Relaxed structures from a DFT study of a free-standing (10-10) film of 4 cation layers cut from hexagonal (P-3m1) La2O3; indexed on a 3.9 × 3.9 × 6.1 Å cell, 2×1 cell, with 2 HF taken up on each face per 48 Å² cell

They can include metastable forms, forms that only their symmetry keeps from distorting, and reference structures, such as a clean host or a free molecule. Many lattices were held, and may come from another functional. Learned potentials proposed many of the starting structures, and made any amorphous part.

A film (4 F, 4 H, 16 La and 24 O atoms), relaxed in r2SCAN+rVV10:
48
Lattice="7.8549 0 0 0 6.0785 0 0 0 28.9" pbc="T T F"
F 1.957 4.536 7.01
F 5.994 4.236 7.207
H 7.065 1.762 7.601
H 2.831 2.073 7.644
O 0.008 1.443 8.044
O 3.606 2.295 8.174
La 3.933 4.701 8.329
La 0.058 5.086 8.252
O 2.049 5.939 9.589
O 5.763 5.986 9.592
O 0.003 3.933 10.261
La 3.92 1.505 10.456
La 7.853 1.573 10.486
O 3.953 3.884 10.451
O 1.94 2.185 11.622
O 5.925 2.191 11.624
La 1.965 4.603 11.608
La 5.908 4.619 11.601
O 3.92 0.009 12.708
O 0.01 6.069 12.67
La 1.967 1.497 13.878
La 5.886 1.508 13.871
O 1.963 3.942 13.919
O 5.895 3.958 13.919
O 3.93 2.145 14.985
O 7.852 2.129 14.983
La 0.006 4.579 15.032
La 3.926 4.59 15.027
O 1.971 0 16.196
O 5.882 0.018 16.232
La 3.926 1.483 17.296
La 7.838 1.468 17.302
O 3.951 3.902 17.282
O 7.822 3.896 17.279
La 5.894 4.514 18.417
La 1.971 4.581 18.447
O 1.938 2.203 18.453
O 5.888 2.154 18.643
O 0.128 0.101 19.308
O 3.842 0.146 19.315
La 1.953 1.384 20.574
La 5.83 1.002 20.652
O 2.268 3.793 20.732
O 5.889 4.644 20.858
H 3.039 4.011 21.269
H 6.691 4.332 21.298
F 7.751 1.831 21.708
F 3.931 1.557 21.89

A film (4 F, 4 H, 16 La and 24 O atoms), relaxed in r2SCAN+rVV10:
48
Lattice="7.8549 0 0 0 6.0785 0 0 0 28.9" pbc="T T F"
F 1.938 4.544 6.998
F 5.975 4.248 7.19
H 7.048 1.769 7.586
H 2.815 2.082 7.63
O 7.846 1.451 8.03
O 3.59 2.302 8.16
La 0.038 5.093 8.24
La 3.914 4.708 8.317
O 2.032 5.946 9.578
O 5.748 5.99 9.579
O 7.842 3.939 10.25
La 3.903 1.511 10.441
O 3.935 3.891 10.439
La 7.838 1.58 10.472
O 1.924 2.192 11.609
O 5.908 2.195 11.606
La 1.948 4.61 11.599
La 5.891 4.623 11.588
O 3.904 0.021 12.694
O 7.848 6.077 12.659
La 1.952 1.502 13.859
La 5.87 1.508 13.852
O 1.948 3.947 13.909
O 5.876 3.954 13.902
O 3.914 2.144 14.977
O 7.835 2.136 14.97
La 3.914 4.585 15.026
La 7.839 4.581 15.027
O 1.95 0 16.189
O 5.877 6.074 16.193
La 3.917 1.467 17.272
La 7.844 1.465 17.269
O 3.92 3.91 17.291
O 7.848 3.908 17.286
La 1.939 4.542 18.45
La 5.867 4.543 18.45
O 1.967 2.159 18.478
O 5.896 2.16 18.479
O 3.923 0.122 19.331
O 7.851 0.118 19.328
La 1.853 1.314 20.595
La 5.78 1.315 20.596
O 1.623 3.733 20.743
O 5.549 3.734 20.744
H 0.937 3.985 21.37
H 4.86 3.986 21.368
F 3.823 1.465 21.902
F 7.751 1.463 21.901

A film (4 F, 4 H, 16 La and 24 O atoms), relaxed in r2SCAN+rVV10:
48
Lattice="7.8549 0 0 0 6.0785 0 0 0 29.3" pbc="T T F"
H 1.975 3.25 6.988
F 6.031 4.525 7.24
O 1.965 4.125 7.39
H 5.151 2.052 7.888
F 7.852 1.393 8.302
O 4.347 2.286 8.366
La 4.036 4.701 8.533
La 0.098 5.095 8.463
O 2.099 5.975 9.77
O 5.829 5.964 9.842
O 0.03 3.916 10.457
La 3.97 1.502 10.653
La 0.017 1.565 10.695
O 3.943 3.877 10.655
O 1.959 2.178 11.818
O 5.946 2.19 11.84
La 1.987 4.602 11.794
La 5.928 4.608 11.82
O 0.024 0 12.86
O 3.964 0 12.909
La 1.994 1.493 14.068
La 5.919 1.499 14.082
O 1.986 3.942 14.109
O 5.929 3.949 14.141
O 0.034 2.118 15.197
O 3.953 2.133 15.179
La 0.039 4.571 15.249
La 3.947 4.578 15.228
O 1.998 6.057 16.406
O 5.915 0.006 16.453
La 0.021 1.466 17.517
La 3.962 1.467 17.497
O 3.982 3.884 17.478
O 7.847 3.89 17.491
La 5.907 4.505 18.619
O 1.976 2.194 18.657
La 2.005 4.569 18.66
O 5.921 2.155 18.857
O 0.132 0.093 19.54
O 3.863 0.11 19.475
La 5.984 0.976 20.849
La 2.069 1.371 20.78
O 2.381 3.785 20.946
F 5.888 4.677 21.01
H 3.184 4.017 21.427
O 7.85 1.956 21.914
F 4.065 1.551 22.071
H 0.005 2.832 22.312
